When BAsS₄ (I4̄, No. 82) is calculated with r²SCAN, the magnetization M is 0.00 Bohr magnetons per atom.
We ran r²SCAN on Na₃Mn₂NiP₃ (Cmme, No. 67) and found that its enthalpy of formation is -0.61 eV atom⁻¹.
We ran r²SCAN on Cs2AgPbF6 (Fm-3m) and found that its calculated band gap is 0.00 eV.
We ran r²SCAN on MgAg2Sn2 (P-3m1) and found that its volume is 22.8 A^3/atom.
We ran GGA-PBE on HfTaVO₆ (P4₂nm, No. 102) and found that its volume is 11.8 A^3/atom.
When SO₃I₂Cl (P1̄, No. 2) is calculated with HSE06+D3, the enthalpy of formation is -0.65 eV atom⁻¹.
We ran GGA-PBE on YAgSn (P6₃mc, No. 186) and found that its ρ is 7.25 g/cc, its signed distance to the hull of all other phases (positive above) is -79 meV/atom, its cohesive energy of the solid is 3.92 eV atom⁻¹ and its electronic DOS g(EF) is 0.16 per eV per atom.
We ran r²SCAN on MgNb₂Si₂ (P4/mbm, No. 127) (no spin) and found that its shear modulus is 92 GPa and its Young's modulus is 231 GPa.
When MgZnSbN₃ (Cc, No. 9) is calculated with r²SCAN, the enthalpy of formation is -0.25 eV atom⁻¹.
We ran r2SCAN+U on perovskite CaMoO₃ and found that its maximum altermagnetic spin splitting is 0.07 eV, its average altermagnetic spin splitting is 0.011 eV and its energy of the lowest non-altermagnetic order relative to the lowest altermagnetic order is 15.4 meV per magnetic atom.
When ordered NI₀.₅Br₀.₅O₃ (P1, No. 1) is calculated with rev-vdW-DF2, the ρ is 2.98 g/cc.
When CsCr₂F₆ (C2/m, No. 12) is calculated with r2SCAN+U, the enthalpy of formation is -3.00 eV atom⁻¹.